First-principles data

1. cubic ScOs₂Ga in Fm3̄m, #225: DFT-r2SCAN polarization-dependent reflectance difference (633 nm) 0 points
2. LiGaWMo2O8 in Cm: DFT-HSE06 computed energy gap 2.55 eV
3. orthorhombic Sc₃SbTe₂ in Immm, #71: r2SCAN+rVV10, from the optical spectrum free-carrier plasma energy 4.25 eV
4. TlCuZrSe3 in Cmcm, temperature: 600, bands: hse06, carriers: electrons, doping: 19: AMSET without the carriers' screening of phonons (r2SCAN's bands fitted to HSE06's, with spin-orbit coupling) AMSET-calculated electron mobility μ_e at 600 K 7 cm² V⁻¹ s⁻¹, electron drift mobility along the second-best axis at T = 600 K from AMSET 1 cm² V⁻¹ s⁻¹, ratio of POP to total scattering rate for electrons in the pristine crystal at T = 600 K 98 %, inverse electron lifetime due to polar phonons in the impurity-free crystal at 600 K 345.3 per ps, electron mobility at n = 10¹⁹ cm⁻³ and 600 K (AMSET) 7 cm² V⁻¹ s⁻¹, AMSET n-type conductivity at 600 K for n = 10¹⁹ cm⁻³ 11 S/cm